At the transition-state theory on rev-vdW-DF2//r2SCAN+rVV10 level, the reaction [C6H6N]* + TiBr4 → Br* + [C6H6N]TiBr3 at a full inhibitor layer of aniline (bound by aniline → C6H6N* + ½ H2; 4.5 per nm²) on bare TiN(100) (1.78 nm² cell, gas at 10 Pa) (remark: not checked against measurements; other bonds change too; with estimated vibrations) shows a log10 kr (reverse reaction, kr in s⁻¹) at 400 °C of 2.8.
According to transition-state theory on r2SCAN+rVV10, the reaction C4H9S* + NH3 → BuSH + NH2* at a full inhibitor layer of butanethiol (bound by BuSH → C4H9S* + ½ H2; 6.1 per nm²) on bare W(110) (1.48 nm² cell, gas at 10 Pa) (remark: this method missed its lab check on layers' densities and losses) has a log10 kr (reverse reaction, kr in s⁻¹) at 250 °C of 7.2, a −kB d ln k_des/d(1/T) of the gaseous product at 250 °C of 1.11 eV, a log10(A_des / s⁻¹) for the gaseous product at 250 °C of 18.5, a base-10 logarithm of the product desorption rate constant in s⁻¹ at 250 °C of 7.8 and a log10 of the reaction probability at 250 °C of -14.9.
At the transition-state theory on r2SCAN+rVV10 level, the reaction O-H* + SiMe2(nOct)(NMe2) → O-SiMe2(nOct)* + HNMe2 (SiMe2(nOct)(NMe2) = (dimethylamino)dimethyl(octyl)silane) on amorphous HfO2 film surface with an areal OH density of 6.7/nm² (A = 2.39 nm², P = 10 Pa) (remark: this method missed its lab check on sticking probabilities; a lower path may exist; one patch of a glass that a learned potential made) shows a log10 kr (reverse reaction, kr in s⁻¹) at 250 °C of -5.2 and a log10 of the reaction probability at 250 °C of -8.8.
At the transition-state theory on rev-vdW-DF2//r2SCAN+rVV10 level, the reaction C3H7O* + H2O → iPrOH + OH* at a full inhibitor layer of isopropanol (bound by iPrOH → C3H7O* + ½ H2; 3.8 per nm²) on bare Ru(0001) (1.57 nm² cell, gas at 10 Pa) (remark: r2SCAN+rVV10 missed its lab check on layers' densities and losses; a lower path may exist; a structure isn't fully relaxed) shows a log10 kr (reverse reaction, kr in s⁻¹) at 250 °C of 10.4 and a log10 of the reaction probability at 250 °C of -5.5.